DFT results

C (Fd-3m), Al on C's site next to S on C's site; HSE06; transition level above valence band (+1/0) 3.96 eV; transition level below conduction band (+1/0) 1.35 eV; transition level above valence band (0/-1) 4.48 eV; transition level below conduction band (0/-1) 0.83 eV
garnet-type Ca3Zn3Te2O12, N_O; r²SCAN with HSE06 band edges; emission width at 300 K (hole capture at charge -1) 0.62 eV
IrGa3(111) surface (P42/mnm), outermost layer a half layer of Ga, subsurface Ga, from the bulk band edges; r2SCAN; ionization potential 4.59 eV
β-hafnium molybdate (C2/c), Al_Hf; r²SCAN with HSE06 band edges; unpaired electrons (charge +3) 0.00; unpaired electrons (charge +2) 1; unpaired electrons (charge +1) 0.00; unpaired electrons (charge -1) 0.00
cotunnite hafnium oxide (Pnma), Li_i; HSE06; transition level above valence band (+1/0) 4.96 eV; transition level below conduction band (+1/0) 0.02 eV
beta-nickel pyroarsenate(110) surface, outermost layer 2 O, subsurface Ni, from the bulk band edges; r²SCAN+U; electron affinity 4.60 eV
DyMoO4Cl (C2/m), Mo on Dy's site; r²SCAN with HSE06 band edges; zero phonon line (electron capture at charge +1) 2.08 eV; relaxation energy (electron capture at charge +1) 0.74 eV; mean phonon energy (electron capture at charge +1) 65 meV; lower bound on the Huang Rhys factor (electron capture at charge +1) 11.4; classical barrier to nonradiative capture (electron capture at charge +1) 0.61 eV; emission peak if radiative (electron capture at charge +1) 1.34 eV
chalcopyrite InGaSb2(101) surface, outermost layer a half layer of Sb, subsurface Ga; r²SCAN+rVV10; outer atoms move out from slab middle (Sb) -0.15 Å
GeSb4S7(101) surface (P21/m), outermost layer a half layer of S, subsurface a half layer of S and SbS, from the bulk band edges; HSE06; ionization potential 5.96 eV
DyZn2(001) surface (Imma), outermost layer 2 Zn, subsurface Dy; r2SCAN; work function 4.10 eV
BaAl2Te4 (P4/nbm), Er_Ba, in the growth that favours it most; r²SCAN+rVV10 with HSE06 band edges; formation energy with Fermi level in mid gap 0.65 eV
Ba2MnV2O8(OH) (P21/m), (10-1) face, outermost layer BaO2, subsurface 2 V; r²SCAN+U; outer atoms move out from slab middle (Ba) -0.14 Å; outer atoms move out from slab middle (O) -0.15 Å
RbTiO(PO4) (Pna21), interstitial Rb; r²SCAN with HSE06 band edges (remark: further charges may be stable); emission width at 300 K (hole capture at charge 0) 0.72 eV
La2Sn0.7Zr1.3O7 (Fd-3m), random alloy; r2SCAN; volume 14.3 Å³ per atom
delta-niobium nitride, dilute Ir solute; r2SCAN (remark: it replaces N; with a chemical potential of -1.78 eV for the replaced atom); heat of solution from its element 3.18 eV
CuTiPSe5 (P-1), Mn_Cu, site 2i at 0.45 0.73 0.86; r²SCAN+rVV10 with HSE06 band edges (remark: further charges may be stable); unpaired electrons (charge 0) 4
LaCo3Ga2(10-10) surface (P6/mmm), outermost layer a half layer of Co, subsurface Co; r2SCAN; work function 3.57 eV
lanthanum borate(001) surface (Pnma), outermost layer O, subsurface La, from the bulk band edges; r2SCAN; ionization potential 5.39 eV
Fe3AlC(11-20) surface (R-3m), outermost layer 2 Fe, subsurface FeAlC; r2SCAN; work function 4.05 eV
La3Ge3Cl2(010) surface (C2/m), outermost layer La3Ge3Cl2, subsurface La3Ge3Cl2; r²SCAN+rVV10; outer atoms move out from slab middle (La) -0.16 Å
Ga2Se5 (C2/m), Va_Se, site 4i at 0.41 0 0.12; r²SCAN+rVV10 with HSE06 band edges (remark: By its imaginary polar vibration the perfect crystal would distort at 0 K, and these numbers are for the undistorted form); zero phonon line (hole capture at charge -1) 0.94 eV; relaxation energy (hole capture at charge -1) 0.73 eV; mean phonon energy (hole capture at charge -1) 12 meV; lower bound on the Huang Rhys factor (hole capture at charge -1) 61.4; classical barrier to nonradiative capture (hole capture at charge -1) 0.01 eV
Ag0.2Cu1.8ZnSnS4 (I-42m), random alloy; r2SCAN; volume 20.1 Å³ per atom
2H-molybdenum disulfide (P63/mmc), W_i; r²SCAN+rVV10 with HSE06 band edges (remark: further charges may be stable); transition level above valence band (+3/+2) 0.34 eV; transition level below conduction band (+3/+2) 1.14 eV; transition level above valence band (+2/+1) 0.67 eV; transition level below conduction band (+2/+1) 0.81 eV; transition level above valence band (+1/-1) 1.05 eV; transition level below conduction band (+1/-1) 0.43 eV
Ag2CuAsO4 (P1), Mo_As; HSE06; transition level above valence band (+1/0) 0.99 eV; transition level below conduction band (+1/0) 0.11 eV
ZnBeTe2 (Pmn21), Zn_Te, site 2a at 0 0.86 0.23; r²SCAN+rVV10 with HSE06 band edges; transition level above valence band (+2/+1) 0.34 eV; transition level below conduction band (+2/+1) 2.28 eV; transition level above valence band (+1/0) 0.80 eV; transition level below conduction band (+1/0) 1.83 eV; transition level above valence band (0/-1) 1.34 eV; transition level below conduction band (0/-1) 1.28 eV
Sr2BiV3O11 (P-1), V on Bi's site; r²SCAN with HSE06 band edges (remark: further charges may be stable); unpaired electrons (charge +2) 0.00; unpaired electrons (charge +1) 1; unpaired electrons (charge 0) 2; unpaired electrons (charge -1) 3
Y3BiO7 (P-1), interstitial O; HSE06; transition level above valence band (+2/0) 0.68 eV; transition level below conduction band (+2/0) 2.37 eV; transition level above valence band (0/-2) 2.02 eV; transition level below conduction band (0/-2) 1.03 eV
cubic silver phosphate(211) surface, outermost layer O, subsurface Ag, from the bulk band edges; r2SCAN; ionization potential 6.47 eV
Hg2SnS2Br2(001) surface (P21/c), outermost layer 2 Br (out of HgBr2), subsurface Sn, S and Sn, from the bulk band edges; r²SCAN+rVV10; ionization potential 6.07 eV
Ba3Nb16O23 (Cmmm); r2SCAN; volume 13.0 Å³ per atom
Rb2Na3ReO6 (C2/m), Na_Rb; r²SCAN with HSE06 band edges; zero phonon line (electron capture at charge +1) 2.31 eV; relaxation energy (electron capture at charge +1) 1.45 eV; mean phonon energy (electron capture at charge +1) 51 meV; lower bound on the Huang Rhys factor (electron capture at charge +1) 28.4; classical barrier to nonradiative capture (electron capture at charge +1) 0.13 eV; emission peak if radiative (electron capture at charge +1) 0.86 eV
Cu2NiMn3O8(10-11) surface (R-3m), outermost layer a half layer of Mn, subsurface Cu; r2SCAN; moment within spheres of topmost atoms (Mn) 3.73 μB; moment within spheres of topmost atoms (Ni) 1.60 μB